With scalar-relativistic PBE0, we obtain for an isolated Fe⁰–I⁰ atom pair (lowest electronic state found, head-on collision, by centre-of-mass energy) (remark: not checked against measurements) a minimum approach distance at an energy of 1 eV of 1.866 Å, a minimum approach distance at an energy of 3 eV of 1.779 Å, a minimum approach distance at an energy of 10 eV of 1.605 Å, a minimum approach distance at an energy of 30 eV of 1.384 Å, a minimum approach distance at an energy of 100 eV of 1.108 Å and a minimum approach distance at an energy of 300 eV of 0.866 Å.
Calculations on the gas-phase abstraction Ru(dmpd)2 + OH → Ru(CH3C(CH2)CHC(CH2)CH2)(dmpd) + H2O (dmpd: 2,4-dimethylpentadienyl) with r2SCAN-D4//ωB97X-D3(BJ) (remark: the same calculation in ωB97M-V missed its lab check on transition metals' reaction enthalpies) yield a ΔH_rxn at 298 K of -94.3 kJ/mol.
With r2SCAN+rVV10 on rev-vdW-DF2 geometries, we obtain for an ordered monolayer of the thiol C4H10S (R-SH → RS* + ½ H2, R = butyl) on bare Ir(111) (4.49 molecules per nm², 2 per cell) (remark: not checked against measurements) a work function of the unfunctionalized surface of 5.64 eV.
With ωB97M-V//ωB97X-D3(BJ), we obtain for the gas-phase dissociative ionization e⁻ + SnCpCl3 → SnCpCl2 + Cl⁺ + 2 e⁻ (remark: not checked against measurements) a thermochemical threshold at 0 K of 16.64 eV.